crystal & space group & case & theory & remark & result \\
\hline
Sr2SiS4 & No. 40 & neutral S-site vacancy (5-fold site), supercell size: 28 atoms, reference: pure elements & GGA-PBEsol & - & energy of formation 3.31 eV \\
BaVRuO6(11-20) slab & No. 149 & slab thickness = 10.2 Å & HSE & not the ground state & maximum spin magnetic moment on a single atom 1.224 μB \\
LiSrCrF6 & No. 149 & - & r²SCAN & - & lattice parameter along the a axis 5.142 Å; c 5.236 Å \\
NaGaAs & C2/m & (001) surface, 14.2 Å film & TASK & - & ionization potential 2.40 eV \\
MnHfAs2 & No. 164 & P replacing As (next to 6 Hf), 25% P doping & LDA & - & DOS within ~0.4 eV of EF 0.543 states/eV per atom; spin polarization near EF -7.76 %; net spin magnetization integrated over the cell 5.973 μB; maximum spin magnetic moment on a single atom 2.815 μB \\
SiAsS & - & neutral Si-site vacancy in a sheet, 36-atom supercell & HSE & - & calculated largest energy gap near the Fermi level 1.254 eV; calculated energy gap between occupied and unoccupied states 0.929 eV \\
MoIr & - & (110) film, about 10 Å thick ({100} on the underlying cubic axes) & vdW-DF3-opt2 & - & DOS within ~0.2 eV of EF 1.020 states/eV per atom \\
NbS2Br2 & - & Te replacing Br in a sheet, 1 in every 12 substituted & r²SCAN & doubtful & ionization potential 5.77 eV \\
CaAg2Si2 & I4/mmm & neutral Ca vacancy, 25-atom cell & GGA-PBEsol & - & DOS within ~0.4 eV of EF 0.364 states/eV per atom \\
Ti2CoNi3Al10 & No. 38 & - & r²SCAN & - & average distance from Co to its 12 nearest neighbors 2.567 Å \\
Sr2Pd3ZnSi4 & P-4m2 & - & HSE & - & formation energy from the elements -0.66 eV/atom \\
W5Mo4 & - & (100) thin film, thickness of about 9 Å, with substitution of the outermost W by Ru & HSE & - & calculated band-gap energy 0.00 eV \\
Mo2VReS8 & Cm & N substituting for S (site 6 of 8), 1 in 16 & vdW-DF-cx & - & DOS within ~0.4 eV of EF 0.294 states/eV per atom \\
Cu2ZnSnS4 & I-42m & Hf substituting for Zn, 1 in 4 & r²SCAN & - & substitutional energy -0.37 eV \\
ScZr5Rh6 & No. 65 & - & r²SCAN+SOC & doubtful: it includes the strain energy of another functional's geometry & formation energy from the elements -0.85 eV/atom \\
YSc2InN4 & No. 47 & neutral interstitial Ar, supercell size: 32 atoms, reference: pure elements & rSCAN & doubtful: it includes the strain energy of another functional's geometry & energy of formation 9.54 eV \\